Computed values

crystal	case	method	remark	defect level (+2/+1) above EV of 4H-SiC [eV]	defect level (-1/-2) above EV of 4H-SiC [eV]
Si dangling bond (backed by three C) with N in place of the Si near the interface of nitrided SiO2 on the polar faces of 4H-SiC	d = 0.7 Å into 4H-SiC, interface 1, 4H-SiC (0001) (Si face)/nitrided SiO₂	HISS	one site in one model; one charge is only metastable; the same calculation in HSE06 missed its lab check	-0.28	3.81